{"formula": "amorphous In-Ga-Zn-O (In:Ga:Zn = 2:1:2)", "case": "O atom (bonded to 2 Ga and 1 Zn; 3.26 Å from the defect) at interstitial H (charge +1; as a hydroxyl; nearest metals Ga at 2.3 Å, Ga at 2.5 Å, Zn at 2.7 Å, Ga at 3.3 Å and In at 3.3 Å)", "xc": "LAK on r2SCAN geometries", "remark": "such values missed their lab check; a learned potential made the glass; includes a lasting rearrangement of the glass; the sign means little, as η is near 1", "quadrupole coupling C_Q of ¹⁷O [MHz]": -3.98}
{"formula": "OH-covered monoclinic HfO₂(1̄11) (2.3 terminal OH nm⁻², 2.3 bridging OH nm⁻²)", "case": "band of the Hf-O stretch of OH bonded to two Hf (mixed with the skeletal bend at Hf bonded to three Cl and three O; one mode per cell) at the reacting site before the step O-H* + O-HfCl3* → (O)2HfCl2* + HCl (earlier: HfCl4 binds at O-H and loses Cl as HCl), 1.3 nm² supercell", "xc": "r2SCAN+rVV10", "remark": "less sure, as it couples to atoms that were held", "share of the named motion in the band [%]": 44}
{"formula": "HNMe2 adsorbed on amorphous SiO2 with 4.1 OH per nm²", "case": "coverage 0.69 per nm², reacted: C2H8N (with H from the surface, unbound)", "xc": "HSE06-D3//r2SCAN+rVV10", "remark": "the same calculation in r2SCAN+rVV10 missed its lab check; one small patch, and a learned potential made the glass; the surface is metastable, as it has a lower form; other products may be lower", "reactive adsorption energy from the gas (negative if exothermic) [eV]": -1.07}
{"formula": "calcium interstitial in amorphous InGaZnO₄", "case": "electron chemical potential at midgap", "xc": "PBEsol on r2SCAN geometries", "remark": "not checked against measurements; a learned potential made the glass", "most stable charge state [e]": 2}
{"formula": "wurtzite CdSe", "sg": "P6₃mc", "case": "P_Se center", "xc": "HSE", "distance from the P atom to its nearest neighbour, Se (charge +3) [Å]": 2.32, "displacement of the P atom from the lattice site (charge +3) [Å]": 2.32, "distance from the P atom to its nearest neighbour, Se (charge +1) [Å]": 2.35, "displacement of the P atom from the lattice site (charge +1) [Å]": 0.98, "distance from the P atom to its nearest neighbour, Cd (charge 0) [Å]": 2.51, "displacement of the P atom from the lattice site (charge 0) [Å]": 0.06}
{"formula": "reaction Ru(tmm)(CO)3* → Ru(CO)3* + tmm* on Ru(0001) precovered with 5.0 O per nm²", "case": "1.59 nm² cell, tmm: trimethylenemethane", "xc": "rev-vdW-DF2", "remark": "this method missed its lab check on clean surfaces' barriers; DFT didn't follow the whole path", "activation barrier from the adsorbed reactant [eV]": 0.59, "energy of the transition state relative to the gas-phase reactant [eV]": -1.99}
{"formula": "bare CoSi2(111), ending in a Si-Co-Si trilayer", "case": "Cl atom (in CH3Cl2Si; bonded to Si) of reacted SiMeCl3 (split into CH3Cl2Si (on Co and Si) and Cl (on Co and Si)), coverage 0.91 per nm²", "xc": "PBEsol ΔSCF on r2SCAN+rVV10 geometries", "remark": "not checked against measurements; other products may be lower", "core-level Cl 2p3/2 binding-energy shift (relative to Cl bonded to Si in gaseous SiMeCl3, after adding the adsorbate-free surface's work function) [eV]": -2.21}
{"formula": "amorphous In-Ga-Zn-O (In:Ga:Zn = 1:1:4)", "case": "O atom (neighbours Ga at 1.81 Å (which has 4 O), Zn at 1.86 Å (4 O), Zn at 2.03 Å (5 O)), defect-free, melt-quenched sample 1, broadened by 1 eV, energy scale aligned to the experimental peak of ZnO", "xc": "LAK with a full core hole on r2SCAN geometries", "remark": "such values missed their lab check; a learned potential made the glass", "onset of the O K-edge absorption (where the cross-section reaches 0.25 Mb) [eV]": 532.14, "centroid of the O K-edge absorption (over 528 to 548 eV) [eV]": 538.59, "peak energy of the O K-edge absorption (1st of 3 peaks) [eV]": 535.3, "peak energy of the O K-edge absorption (2nd of 3 peaks) [eV]": 538.8, "peak energy of the O K-edge absorption (3rd of 3 peaks) [eV]": 545.2}
{"formula": "first-order saddle point along the gas-phase silylation pathway from Nb(CH₃O)₅ + SiH₄ to Nb(CH₃O)₄(SiH₃) + CH₃OH", "case": "singlet-state reaction", "xc": "ωB97X-D3(BJ)", "Nb-O distance (breaking bond) [Å]": 2.15, "Nb-O Mayer bond order (breaking bond)": 0.45, "H-Si distance (breaking bond) [Å]": 1.86, "H-Si Mayer bond order (breaking bond)": 0.40, "Nb-Si distance (forming bond) [Å]": 2.96, "Nb-Si Mayer bond order (forming bond)": 0.49}
{"formula": "H interstitial in amorphous In-Ga-O (In:Ga = 1:1)", "case": "charge: -1, H–In bond: 1.77 Å, nearest O to H: 2.58 Å", "xc": "r²SCAN", "remark": "a learned potential made the glass; this method's wavenumbers just missed their lab check", "highest harmonic wavenumber of H [cm-1]": 1583, "Bader charge of H [e]": -0.41}
{"formula": "amorphous In-Ga-Zn-O (In:Ga:Zn = 1:3:6)", "case": "Zn atom (bonded to 4 O; to 3 O without the defect; 3.46 Å from the defect) at interstitial H (charge +1; as a hydroxyl; nearest metals Zn at 2.5 Å, In at 2.5 Å, Zn at 2.8 Å, In at 2.8 Å and Zn at 2.8 Å)", "xc": "r²SCAN", "remark": "such values missed their lab check; a learned potential made the glass", "quadrupole coupling C_Q of ⁶⁷Zn [MHz]": 29.0, "field-gradient asymmetry η": 0.54}
{"formula": "4H-SiC", "sg": "P63mc", "case": "C on Si's site next to F on C's site, 4H polytype, charge 0, Cs symmetry, atom: the defect's F, with 1 Si as neighbours", "xc": "r²SCAN", "on-site force constant (stiffest axis, with all other atoms held) [eV/Å²]": 29.1, "on-site force constant (middle axis, with all other atoms held) [eV/Å²]": 5.63, "on-site force constant (softest axis, with all other atoms held) [eV/Å²]": 3.31}
{"formula": "the gas-phase reaction InCl2(NMe2) → InHCl2 + MeN=CH2", "xc": "transition-state theory on ωB97M-V//PBE0-D3(BJ)", "remark": "not checked against measurements", "log10 of the high-pressure rate constant in s⁻¹ (200 °C)": -4.9, "log10 of the high-pressure rate constant in s⁻¹ (300 °C)": -1.7, "log10 of the high-pressure rate constant in s⁻¹ (400 °C)": 0.6}
{"formula": "Ni-substituting Cu at the [001] symmetric tilt Σ5 (310) grain boundary in CsCl-type NiAl", "case": "1 solute atom per 0.78 nm²", "xc": "r²SCAN", "remark": "not checked against measurements; the host has moments that may be an artifact", "Rice-Wang change in the work of separation per solute atom (negative if embrittling) (solute at its most stable site on either fracture surface) [eV]": -0.50, "change in the work of separation per area (solute at its most stable site on either fracture surface) [J/m²]": -0.10, "free-surface segregation energy from a substitutional site in bulk NiAl (negative if bound) (solute at its most stable site on either fracture surface) [eV]": -0.76}
{"formula": "dissociation of SiH₃Cl* into SiH₂Cl* and H* on the Si-terminated C54 TiSi₂(111) surface precovered with 10.3 Cl atoms/nm²", "case": "1.36 nm² surface supercell", "xc": "RPBE//rev-vdW-DF2", "remark": "the surface itself rearranges; the layer rearranges into a lower form than its reference; the layer has a lower arrangement that the search missed; counts from the reactant's rearranged layer; the top may be too high, as its layer is in a higher form than the reactant's; may include a further rebuilding of the surface; the reactant is unbound in this method, so this means little", "activation barrier from the adsorbed reactant [eV]": 1.92}
{"formula": "180° wall between polar domains on the (101̄0) plane of wurtzite ZnSe", "case": "IDB* model of the zigzag inversion domain boundary, ε11 = ε22 = +3% (3 = polar axis)", "xc": "HSE06 on r2SCAN+rVV10 geometries", "remark": "not checked against measurements; small changes of the gap are unreliable", "calculated band gap (of a single domain, on the supercell's k-mesh) [eV]": 2.14, "calculated band gap (with the walls, on the supercell's k-mesh) [eV]": 2.12, "valence band edge relative to a single domain's [eV]": 0.03, "conduction band edge relative to a single domain's [eV]": 0.01}
{"formula": "gaseous ZrCl2(NMe2)2", "case": "name: dichlorobis(dimethylamido)zirconium", "xc": "ωB97X-D3(BJ)", "N-Zr-N angle [degrees]": 106}
{"formula": "isolated neutral Cl–Tc atom pair", "case": "lowest state found, classical two-body scattering using the repulsive portion of V(R), COM collision energy", "xc": "scalar-relativistic LDA", "remark": "not checked against measurements", "momentum-transfer cross section (at 100 eV) [Å²]": 3.74, "momentum-transfer cross section (at 300 eV) [Å²]": 2.35, "momentum-transfer cross section (at 1000 eV) [Å²]": 1.22, "momentum-transfer cross section (at 3000 eV) [Å²]": 0.592}
{"formula": "amorphous In-Ga-Zn-O (In:Ga:Zn = 2:1:1)", "case": "Zn atom (bonded to 4 O; 3.84 Å from the defect) at an O vacancy (charge +2; the missing O was bonded to 1 In, 1 Ga and 2 Zn; nearest metals Zn at 1.9 Å, Ga at 2.0 Å, In at 2.0 Å, Zn at 2.7 Å and Zn at 3.7 Å)", "xc": "LAK on r2SCAN geometries", "remark": "such values missed their lab check; a learned potential made the glass; includes a lasting rearrangement of the glass", "quadrupole coupling C_Q of ⁶⁷Zn [MHz]": -12.5}
{"formula": "isolated neutral Al–Ag atom pair", "case": "lowest state found, classical two-body scattering using the repulsive portion of V(R), COM collision energy", "xc": "scalar-relativistic CCSD(T)", "remark": "not checked against measurements", "momentum-transfer cross section (at 100 eV) [Å²]": 3.66, "momentum-transfer cross section (at 300 eV) [Å²]": 2.25, "momentum-transfer cross section (at 1000 eV) [Å²]": 1.12, "momentum-transfer cross section (at 3000 eV) [Å²]": 0.536}
{"formula": "gaseous GeHMe⁺", "case": "doublet, cation of: hydrido(methyl)germanium", "xc": "ωB97X-D3(BJ)", "Hirshfeld charge on the Ge atom [e]": 0.79, "Hirshfeld charge on the lone H on the central Ge [e]": 0.04, "Hirshfeld charge on the methyl ligand [e]": 0.17, "Hirshfeld spin population on the Ge atom": 0.72, "Hirshfeld spin population on the lone H on the central Ge": 0.11, "Hirshfeld spin population on the methyl ligand": 0.17}
{"formula": "underdense amorphous InGaZnO₄ of density 5.53 g/cm³", "case": "O atom (of a hydroxyl; neighbours Zn at 1.96 Å (which has 4 O), Zn at 2.10 Å (4 O), Zn at 2.20 Å (5 O); H at 0.966 Å; 0.97 Å from the defect) at interstitial H (charge -1; as a hydroxyl; nearest metals Zn at 2.5 Å, Zn at 2.5 Å, Zn at 2.7 Å, Zn at 3.2 Å and Zn at 3.6 Å)", "xc": "r2SCAN ΔSCF", "remark": "a learned potential made the glass; it may ionize in a larger cell; metals trap two of the electrons, and in HSE06 such forms are almost never as stable as charge +1; includes a lasting rearrangement of the glass; without the cell's charged background, about 0.2 eV higher per unit of positive charge", "core-level O 1s binding-energy shift (relative to its element's mean in the defect-free film) [eV]": 0.83}
{"formula": "gas-phase reaction RuO4 + SiF(OH)(OSiH3)2 → RuO3(OSiF(OSiH3)2)(OH)", "case": "second reactant: a molecular model of a silanol beside a fluoride; surface modeled: silica", "xc": "transition-state theory with Eckart tunneling on ωB97M-V//ωB97X-D3(BJ)", "remark": "not checked against measurements", "log10 of the reaction probability per collision (100 °C, high-pressure limit)": -22.2, "log10 of the reaction probability per collision (200 °C, high-pressure limit)": -18.8, "log10 of the reaction probability per collision (300 °C, high-pressure limit)": -16.6, "log10 of the reaction probability per collision (400 °C, high-pressure limit)": -15.1}
{"formula": "amorphous In2O3", "case": "O atom (bonded to 3 In; 2.70 Å from the defect) at interstitial H (charge -1; as H on metal; nearest metals In at 1.8 Å, In at 2.2 Å, In at 2.8 Å, In at 3.4 Å and In at 3.5 Å)", "xc": "HSE06 on r2SCAN geometries", "remark": "such values missed their lab check; a learned potential made the glass; usually not the lowest form at this charge", "quadrupole coupling C_Q of ¹⁷O [MHz]": 4.17}